Formula	Symmetry	Case	Theory	Remark	Diffusion activation energy at the equilibrium vacancy concentration under Ta-rich conditions [eV]	Diffusion activation energy at the equilibrium vacancy concentration under Si-rich conditions [eV]
TaSi2	P6222	Co migration by the vacancy mechanism, on Si's site, paired with a vacancy of Si, rich limits set by the pure elements or spontaneous vacancies, ignoring other compounds	r²SCAN	this method missed its lab check; diffusion in real samples may be far faster	2.07	2.76